Simulation summary

GGA-PBE gives CoNiCu2 (P2/c) (2 + 2 superlattice) a mean interatomic distance between cobalt and its 12 nearest neighbouring atoms of 2.509 Å and a mean interatomic distance between nickel and its 12 nearest neighbouring atoms of 2.512 Å. AM05 predicts that NaBiTe2 (I41/amd) (remark: doubtful) has a direction-averaged hole mass m_h (harmonic mean) of 0.675 m_e. rev-vdW-DF2 gives zirconium nitride (P63/mmc) an E_form of -1.6 eV per atom. In the lab, ZrN (Fm-3m) shows a formation enthalpy of -87 kcal/mol (298 K). GGA-PBE predicts that Na2BiSbS3Te (Cm) (1 + 1 superlattice) has a direction-averaged hole mass m_h (harmonic mean) of 0.657 m_e. SevenNet-l3i5 (machine-learned potential) gives CuCoNiGe2 (Pm) (4:4 superlattice) an E_form of -0.2 eV per atom. GGA-PBEsol predicts that ordered In0.5Al0.25Ga0.25As (Pm) (1:1 superlattice) has a V/N of 25 Å³/atom. SevenNet-0 (machine-learned potential) predicts that FeCo2Ni (P3m1) has an elastic tensor component C44 of 75.03 GPa, a VRH Poisson's ratio of 0.304, an isotropic aggregate V_P of 5.692 km/s, a shear sound speed (polycrystalline) of 3.020 km/s and a Debye temperature derived from elastic moduli of 461.1 K. GGA-PBE predicts that TiRu2Al (P4/mmm) has a mass per unit volume of 8.143 g/cm³, an average nearest-neighbour interatomic distance of 2.633 Å, a lattice parameter a of 3.054 Å, a cell parameter along the c axis of 6.054 Å and a mean interatomic distance between titanium and its 8 nearest neighbouring atoms of 2.647 Å. LAK gives a 2D sheet of Bi2Se2Te (bilayer, parallel stacking, Se over Se) an electron affinity of 4.4 eV. r2SCAN meta-GGA gives Cd3HgSe2Te2 (P3m1) a theoretical bandgap energy of 0.3 eV. r2SCAN+D3(BJ) gives a sheet of CoO2 (two layers, parallel, O over a deeper O) a density of states within about 0.2 eV of the Fermi energy of 0.653 states/eV per atom, a near-E_F spin polarization of -98.64 %, a maximum local spin moment of 0.719 Bohr magnetons and a bilayer E_bind per unit area of 0.330 J/m2. r2SCAN meta-GGA gives ordered PbHf0.5Ti0.5N2 (Pmc21) (2:2 superlattice) a CBM effective mass of 0.51 m_e. PBE+D3(BJ) gives a 2D sheet of molybdenum disulfide a theoretical minimum direct energy gap of 1.766 eV. SevenNet-0 (machine-learned potential) gives PdNiSeTe (P3m1) an E_form of -0.2 eV per atom. GGA-PBE gives SnPbZrRuO6 (R3m) (1:1 superlattice) (remark: doubtful) a near-E_F spin polarization of -65.33 %. HSE03 gives a 2D sheet of lead iodide a theoretical bandgap energy of 3.1 eV.